Simulation summary

Q: What does MS2 give for ordered GeSn0.5Si0.5C3 (space group Cm)?
A: The density of states within about 0.4 eV of the Fermi level is 0.185 states/eV per atom.

Task: estimate the r2SCAN result for Ta2NbVO10 (space group P-4m2).
Answer: volume 13.7 Å³/atom

Task: estimate the MS-B86bl result for a thin film exposing the (100) face of CaMg2Cu4 (≈13-Å-thick layer, indices in the ordered crystal's lattice basis).
Answer: work function 3.85 eV

Task: estimate the MACE-MPA-0 (machine-learned potential) result for MgPbSe2 (space group R3m).
Answer: formation energy -0.84 eV/atom

Task: estimate the r2SCAN result for Nb12Al13Co (space group Cm) (close pair) (remark: doubtful).
Answer: interaction energy of the pair (negative for attraction) 1.007 eV

Q: What does r2SCAN give for Ca3Hg2P4 (space group C2/m)?
A: The volume is 22.2 Å³/atom.

Task: estimate the PBEsol+DMFT result for Si-site Ni (Ni_Si) in CrMnIrSi (space group F-43m) (sublattice concentration 1/8).
Answer: largest lasting moment of a d shell in the paramagnet 3.386 μB and largest instantaneous moment of a d shell 3.585 μB

Task: estimate the PBEsol result for Mg2YPd4Al (space group R-3m).
Answer: elastic constant C33 147.1 GPa, elastic constant C44 24.70 GPa, Poisson's ratio (Hill average) 0.362, longitudinal speed of sound in a polycrystal 4.580 km/s, transverse speed of sound in a polycrystal 2.129 km/s and elastic Debye temperature 280.0 K